Calculated properties

Compound & Case & Method & Remark & Result \\
\hline
unsupported 6-cation-layer (010) slab cleaved from ferroelectric o-HfO2 (Pca21) & P ∥ c, 2 HCl(ads) per face, 26 Å² cell & r²SCAN+rVV10 & not checked against measurements & percentage change from bulk in the separation of cation layers 1 and 2 (labelled from the surface inwards, mean of upper and lower faces) -1.7 %; percentage change from bulk in the separation of cation layers 2 and 3 (labelled from the surface inwards, mean of upper and lower faces) 0.0 %; percentage change from bulk in the separation of cation layers 3 and 4 (labelled from the surface inwards, mean of upper and lower faces) -0.4 % \\
freestanding ZrO2 membrane with (101) faces and 7 cation layers, derived from the centrosymmetric Pbcn polymorph & Miller indices referred to a 5.0 × 5.6 × 5.2 Å cell, clean surface & r²SCAN+rVV10 & this method missed its lab check; the Pbcn crystal isn't quite a minimum & percent change in the distance between cation planes 1 and 2 with respect to the bulk (counting from the side with the higher vacuum level) -28.2 %; percent change in the distance between cation planes 2 and 3 with respect to the bulk (counting from the side with the higher vacuum level) 15.2 %; percent change in the distance between cation planes 3 and 4 with respect to the bulk (counting from the side with the higher vacuum level) -5.2 %; percent change in the distance between cation planes 4 and 5 with respect to the bulk (counting from the side with the higher vacuum level) -1.2 %; percent change in the distance between cation planes 5 and 6 with respect to the bulk (counting from the side with the higher vacuum level) 15.8 %; percent change in the distance between cation planes 6 and 7 with respect to the bulk (counting from the side with the higher vacuum level) -30.6 % \\
free-standing Hf0.5Zr0.5O2 slab (parent phase: monoclinic P21/c, orientation: (011), cation layers: 8) & clean slab, biaxial strain ε = -1.5%, Hf planes alternating with Zr planes & r²SCAN+rVV10 & this method missed its lab check & percent change in the distance between cation planes 1 and 2 with respect to the bulk (counting from the side with the higher vacuum level) -9.6 %; percent change in the distance between cation planes 2 and 3 with respect to the bulk (counting from the side with the higher vacuum level) 1.6 %; percent change in the distance between cation planes 3 and 4 with respect to the bulk (counting from the side with the higher vacuum level) 0.5 %; percent change in the distance between cation planes 4 and 5 with respect to the bulk (counting from the side with the higher vacuum level) 0.1 %; percent change in the distance between cation planes 5 and 6 with respect to the bulk (counting from the side with the higher vacuum level) 0.0 %; percent change in the distance between cation planes 6 and 7 with respect to the bulk (counting from the side with the higher vacuum level) 1.5 % \\
free-standing (100) film of 6 cation layers cut from body-centred tetragonal (P42/mnm) GaN & 2×1 slab with HF adsorbed on both sides, 2 per 35 Å² on each, indexed to a 5.5 × 5.5 × 3.2 Å cell & r²SCAN+rVV10 & not checked against measurements & percentage change from bulk in the separation of cation layers 1 and 2 (labelled from the surface inwards, mean of upper and lower faces) 1.1 %; percentage change from bulk in the separation of cation layers 2 and 3 (labelled from the surface inwards, mean of upper and lower faces) 0.2 %; percentage change from bulk in the separation of cation layers 3 and 4 (labelled from the surface inwards, mean of upper and lower faces) 0.0 % \\
free-standing rutile (P42/mnm) GeO2(110) slab with 4 cation layers & (2×1) cell, 5 H2O(ads)/36 Å² on each side & r²SCAN+rVV10 & not checked against measurements & percentage change from bulk in the separation of cation layers 1 and 2 (labelled from the surface inwards, mean of upper and lower faces) 0.0 %; percentage change from bulk in the separation of cation layers 2 and 3 (labelled from the surface inwards, mean of upper and lower faces) 0.0 % \\
a free-standing (101) film of 2 cation layers cut from anatase (I41/amd) TiO2 & bare & r²SCAN+rVV10 & this method missed its lab check & percentage change from bulk in the separation of cation layers 1 and 2 (labelled from the surface inwards, mean of upper and lower faces) -0.7 % \\
(11-20) slab in vacuum with 10 cation layers cleaved from bulk wurtzite AlN (space group P6_3mc) & +2% equibiaxial strain, adsorbate-free & r²SCAN+rVV10 & this method missed its lab check & percentage change from bulk in the separation of cation layers 1 and 2 (labelled from the surface inwards, mean of upper and lower faces) -16.8 %; percentage change from bulk in the separation of cation layers 2 and 3 (labelled from the surface inwards, mean of upper and lower faces) 4.4 %; percentage change from bulk in the separation of cation layers 3 and 4 (labelled from the surface inwards, mean of upper and lower faces) -1.1 %; percentage change from bulk in the separation of cation layers 4 and 5 (labelled from the surface inwards, mean of upper and lower faces) 0.4 %; percentage change from bulk in the separation of cation layers 5 and 6 (labelled from the surface inwards, mean of upper and lower faces) -0.2 % \\
free-standing rutile (P42/mnm) SnO2(110) slab with 4 cation layers & (2×1) cell, 2 HCl(ads)/43 Å² on each side & r²SCAN+rVV10 & not checked against measurements & percentage change from bulk in the separation of cation layers 1 and 2 (labelled from the surface inwards, mean of upper and lower faces) -0.1 %; percentage change from bulk in the separation of cation layers 2 and 3 (labelled from the surface inwards, mean of upper and lower faces) 0.0 % \\
unsupported 4-cation-layer slab model of the (11-20) surface of α-Al2O3 (corundum, R-3c) & Miller indices referred to a 4.8 × 4.8 × 13.0 Å cell, clean surface & r²SCAN+rVV10 & this method missed its lab check & percentage change from bulk in the separation of cation layers 1 and 2 (labelled from the surface inwards, mean of upper and lower faces) -0.7 %; percentage change from bulk in the separation of cation layers 2 and 3 (labelled from the surface inwards, mean of upper and lower faces) 0.6 % \\
(0001) slab in vacuum with 2 cation layers cleaved from bulk wurtzite ZnO (space group P6_3mc) & 2 by 2 cell, the positive face taking up 2 F⁻ and the negative face the same number of H⁺ for every 36 Å² & r²SCAN+rVV10 & not checked against measurements & (d_1,2 − d_bulk)/d_bulk for cation planes numbered from the +P face -0.1 % \\
(210)-cut slab of B1-MgO (Fm-3m) with 16 cationic layers and vacuum on both sides & (2×1) cell, 4 H2O(ads)/39 Å² on each side & r²SCAN+rVV10 & not checked against measurements & percentage change from bulk in the separation of cation layers 1 and 2 (labelled from the surface inwards, mean of upper and lower faces) -2.7 %; percentage change from bulk in the separation of cation layers 2 and 3 (labelled from the surface inwards, mean of upper and lower faces) 4.5 %; percentage change from bulk in the separation of cation layers 3 and 4 (labelled from the surface inwards, mean of upper and lower faces) -1.6 %; percentage change from bulk in the separation of cation layers 4 and 5 (labelled from the surface inwards, mean of upper and lower faces) 0.2 %; percentage change from bulk in the separation of cation layers 5 and 6 (labelled from the surface inwards, mean of upper and lower faces) -0.3 %; percentage change from bulk in the separation of cation layers 6 and 7 (labelled from the surface inwards, mean of upper and lower faces) 0.5 % \\